With HSE06+D3(BJ), we obtain for an O vacancy near the interface of amorphous Al2O3 on monolayer WSe2 (5.8 Å into the amorphous Al2O3 from interface 1, at a site bonded to 4 Al) (remark: one site in one model; one charge is only metastable; the glass itself may hold the carrier; an unsure charge correction; a lower structure may be missing; this method missed its lab check; includes rebonding) a vertical level above valence band of monolayer WSe2 (charge +1 to +2) of -0.11 eV, a relaxation energy after the vertical transition (charge +1 to +2) of 2.80 eV and a mass-weighted displacement ΔQ between the charge states (+2/+1) of 8.9 amu^½ Å.